HSE06 predicts that InAl₃Ga₂N₆ (space group #8) (remark: doubtful: it includes the strain energy of another functional's geometry) has an energy of mixing ΔE_mix (reference states: InGa₅N₆ and InAl₅N₆, both in space group P31m) of -8.190 meV per atom.